First-principles data

According to DFT (r2SCAN), P substituting for Si in beta-silicon carbide (3C polytype, charge +1, Td symmetry, atom: the defect's P, with 4 C as neighbours) has a single-atom (Einstein) wavenumber (stiffest axis, with all other atoms held) of 516 cm-1, a single-atom (Einstein) wavenumber (middle axis, with all other atoms held) of 515 cm-1 and a single-atom (Einstein) wavenumber (softest axis, with all other atoms held) of 514 cm-1.
At the DFT (r2SCAN) level, the H interstitial in quartz (silicon dioxide) (space group P3$_{2}$21) (charge +1, C1 symmetry, atom: the defect's H, with 1 O as neighbours) (remark: may depend on the cell's size and k-points) shows a single-atom (Einstein) wavenumber (stiffest axis, with all other atoms held) of 3087 cm-1, a single-atom (Einstein) wavenumber (middle axis, with all other atoms held) of 1255 cm-1 and a single-atom (Einstein) wavenumber (softest axis, with all other atoms held) of 673 cm-1.
According to DFT (r2SCAN), the B–As complex ($\mathrm{B_{Si}}$–$\mathrm{As_{Si}}$) in silicon (Si) (charge 0, C3v symmetry, atom: the defect's B, with 3 Si and 1 As as neighbours) has a single-atom (Einstein) wavenumber (stiffest axis, with all other atoms held) of 573 cm-1, a single-atom (Einstein) wavenumber (middle axis, with all other atoms held) of 568 cm-1 and a single-atom (Einstein) wavenumber (softest axis, with all other atoms held) of 475 cm-1.
According to RPBE at r2SCAN's lattice, the Cu–C complex ($\mathrm{Cu_{i}}$–$\mathrm{C_{O}}$) in monoclinic hafnia (charge 0, at a 4-fold site of O, C1 symmetry, atom: the defect's C, with 1 Cu, 4 Hf and 4 O as neighbours) has a single-atom (Einstein) wavenumber (stiffest axis, with all other atoms held) of 765 cm-1.
According to DFT (r2SCAN), Ge on Si's site next to interstitial H in β-Si3N4 (space group P63/m) (charge -1, Cs symmetry, atom: the defect's H, with 1 N as neighbours) has a single-atom (Einstein) wavenumber (stiffest axis, with all other atoms held) of 3428 cm-1, a single-atom (Einstein) wavenumber (middle axis, with all other atoms held) of 1053 cm-1 and a single-atom (Einstein) wavenumber (softest axis, with all other atoms held) of 475 cm-1.